First-principles data

SrV2O6 in P-31m
functional: r2SCAN
E<sub>f</sub>: -2.79 eV atom⁻¹

scandium palladium silicide (Sc<sub>5</sub>PdSi<sub>4</sub>) in P4/mmm
functional: PBEsol
remark: doubtful: the cell's symmetry or starting geometry may have kept it from a lower structure
density of electronic states g(E) within roughly 0.2 eV on either side of the Fermi level: 1.008 states/eV per atom

Ti5CrMn6 in Immm, at 2.5 GPa
functional: r2SCAN
atomic volume: 12.5 Å^3/atom

C<sub>6</sub>F<sub>4</sub>I<sub>2</sub> in P2<sub>1</sub>/c, biaxial ε<sub>∥</sub> = +1%, (001) plane
functional: rVV10
directionally averaged hole effective mass (harmonic mean): 1.610 m0

Ag<sub>3</sub>CuSe<sub>6</sub>Si<sub>2</sub> in P1
functional: PBEsol
density of electronic states g(E) within roughly 0.4 eV on either side of the Fermi level: 0.153 states/eV per atom

mercury telluride (HgTe) in P6<sub>3</sub>/mmc, external pressure of 1 GPa
functional: optB86b-vdW
density of electronic states g(E) within roughly 0.2 eV on either side of the Fermi level: 0.547 states/eV per atom

S in P3<sub>2</sub>21, (11-20) biaxial strain, ε<sub>∥</sub> = +4.5%, ε<sub>⊥</sub> = 0
functional: G0W0+BSE
binding energy of the first direct exciton: 0.926 eV
n(589 nm) with excitonic effects: 2.372
experimental value: unstrained S (α, orthorhombic, Fddd): refractive index = 2.0377 (at 589 nm, orthorhombic)

yttrium manganese copper phosphide (YMnCuP<sub>2</sub>) in I-4m2
functional: PBEsol
remark: not the ground state
density of electronic states g(E) within roughly 0.2 eV on either side of the Fermi level: 0.566 states/eV per atom
spin polarization around the Fermi energy: -32.92 %
largest on-site spin moment: 1.556 Bohr magnetons
MCA energy (positive for easy-axis anisotropy): -0.007 meV atom⁻¹
magnetocrystalline anisotropy energy density (positive for an easy axis): -0.083 MJ/m³
orbital magnetic moment of the most magnetic element: 0.034 Bohr magnetons

arsenopyrite-type IrN<sub>2</sub>, +0.5% uniaxial strain parallel to [010]
functional: PET-OMat-S (machine-learned potential)
E<sub>strain</sub>: 0.565 meV atom⁻¹
applied uniaxial stress (σ > 0 for tension): 3.972 GPa

potassium gold tin germanide (K<sub>4</sub>Au<sub>4</sub>SnGe) in C2
functional: MS-PBEl
remark: doubtful: it includes the strain energy of another functional's geometry
E<sub>f</sub>: -0.28 eV atom⁻¹

yttrium manganese platinum arsenide (Y<sub>2</sub>MnPt<sub>4</sub>As<sub>3</sub>) in P-4m2
functional: PBEsol
crystallographic density D<sub>x</sub>: 11.38 g/cm³
nearest-neighbor distance averaged over all atoms: 2.580 Å
unit cell dimension a: 4.079 Å
cell length c: 10.86 Å
mean first-shell distance at the Pt site: 2.528 Å

Ga<sub>4</sub>PS<sub>4</sub>Sb<sub>3</sub> in Cm
functional: PBEsol
directionally averaged hole effective mass (harmonic mean): 0.494 m0